First-principles data

## Cu2CdGeSe3Te (space group Cm)
vdW-DF results
computed energy gap: 0.00 eV